Calculated properties

With hybrid DFT (HSE06), we obtain for a Si dangling bond (backed by three N) near the interface of Si3N4 on the polar faces of Al0.25Ga0.75N (5.1 Å into the amorphous Si3N4 from interface 2, the N face, (000-1), of Al0.25Ga0.75N against Si3N4, total charge 0, reaction: Si-H → bare Si + H on a nearby anion) (remark: one path at one site in one model; not checked against measurements) an Ea,fwd of 2.10 eV, an activation energy for the reverse reaction, Ea,r of 0.69 eV and an EFS − EIS of 1.41 eV.
Calculations on the nitrogen dangling bond backed by two silicon atoms in the vicinity of the interface between a nitrided SiO2 film and (001)-oriented silicon (1.9 Å into the amorphous SiO2 from interface 2, total charge +1, reaction: N-H → bare N + H on a nearby anion) with HISS (remark: one path at one site in one model; a carrier stays in the bands, so the reacting atoms have another charge; not checked against measurements) yield an Ea,fwd of 3.38 eV, an activation energy for the reverse reaction, Ea,r of 0.69 eV and an EFS − EIS of 2.68 eV.
With hybrid DFT (HSE06), we obtain for a Si dangling bond (backed by two Si and one Ge, a model of the Pb1 centre) near the interface of SiO2 on Si0.5Ge0.5(001) strained to Si (1.0 Å into the Si0.5Ge0.5 from interface 1, total charge -1, reaction: Si-H + H in a bond of the channel → bare Si + H2) (remark: one path at one site in one model; the bonds that change differ from those named; this method missed its lab check) an Ea,fwd of 1.25 eV.
With RPBE, we obtain for an oxygen vacancy close to the interface between SiO2 and the polar faces of 4H-SiC (model 3) (5.6 Å into the amorphous SiO2 from interface 1, the Si face, (0001), of 4H-SiC against SiO2, total charge 0, reaction: Si-Si + H2 → Si-H + H-Si) (remark: one path at one site in one model; may include a change elsewhere in the stack; not checked against measurements) an Ea,fwd of 2.19 eV, an activation energy for the reverse reaction, Ea,r of 3.06 eV and an EFS − EIS of -0.87 eV.
With HISS, we obtain for missing N atom near the interface of an Al2O3 film on GaN(0001) (6.1 Å into the GaN from interface 2, the N face, (000-1), of GaN against Al2O3, total charge +2, reaction: H in the N vacancy → the vacancy + H on a nearby anion) (remark: one path at one site in one model; not checked against measurements) an Ea,fwd of 2.65 eV.
With DFT (r2SCAN), we obtain for a Si dangling bond (backed by three C) near the interface of Al2O3 on 4H-SiC(0001) (0.9 Å into the 4H-SiC from interface 1, the Si face, (0001), of 4H-SiC against Al2O3, total charge 0, reaction: Si-H + H′2 → Si-H′ + HH′) (remark: one path at one site in one model; the same calculation in HSE06 missed its lab check) an Ea,fwd of 1.83 eV, an activation energy for the reverse reaction, Ea,r of 1.83 eV and an EFS − EIS of 0.01 eV.
Calculations on an intact Si–O bond close to the SiO2/polar-face GaN interface (1.3 Å into the amorphous SiO2 from interface 1, the Ga face, (0001), of GaN against SiO2, total charge 0, reaction: Si-O + NH3 → Si-NH2 + H-O) with DFT (r2SCAN) (remark: one path at one site in one model; not checked against measurements) yield an Ea,fwd of 3.36 eV, an activation energy for the reverse reaction, Ea,r of 2.99 eV and an EFS − EIS of 0.37 eV.